According to r2SCAN+rVV10, the reaction O-H* + O-ZnMe* → (O)2Zn* + CH4 (later ligand exchange; following O-H* + ZnMe2 → O-ZnMe* + CH4; the grafted Zn is bonded to one O and one OH of the surface) on hexagonal (wurtzite) ZnO(0001), hydroxylated with 5.6 bridging OH per nm² (1.08 nm² cell) (remark: may be largely strain; the polar slab has an unscreened field) has a d_Zn–O (newly formed bond, final state) of 1.91 Å.